Calculated properties

monoclinic SrO2 in C2/c, +2.25% [010]/[001] shear strain
functional: r2SCAN
remark: doubtful: the differences between the cells may be largely numerical noise or rounding
directional harmonic mean hole mass ⟨1/m_h*⟩⁻¹: 1.830 m0

trigonal GaSF in P3m1, pressure: 2 GPa
functional: LDA
directional harmonic mean hole mass ⟨1/m_h*⟩⁻¹: 1.532 m0